gas-phase ligand-exchange intermediate (reactants RhHF5 + SiH4, products RhH2F4 + SiH3F), quartet, whose only reacting bonds are the old Rh-F and the new Si-F / ωB97X-D3(BJ) / Rh-F distance (bond that the reaction breaks) 2.36 Å / Rh-F Mayer bond order (bond that the reaction breaks) 0.14 / Si-H distance (bond that the reaction breaks) 3.26 Å / Si-H Mayer bond order (bond that the reaction breaks) 0.03 / Rh-H distance (bond that the reaction forms) 6.52 Å / Rh-H Mayer bond order (bond that the reaction forms) 0.00